First-principles data

We ran PBEsol on Si₆Ge₅S [Pm, monoclinic] (intermediate pair configuration) and found that its interaction energy of the pair (negative for attraction) is -0.137 eV.
When the (001) surface of Na2Cu2ZrS4 [C2/m] (6.5 Å film) is calculated with HSE06, the theoretical band gap is 1.0 eV.
We ran r2SCAN+rVV10 on a neutral Sc-site vacancy (V_{Sc}) (next to 2 Co and 6 Ru) in Sc₆Ru₅Co [Immm, orthorhombic] (24-atom simulation cell) and found that its density of states within about 0.4 eV of the Fermi level is 0.888 states/eV per atom.
When the (110) surface of Y5SbBi4 [I4/m] (13.9 Å film) is calculated with r2SCAN, the surface energy is 0.8 J/m².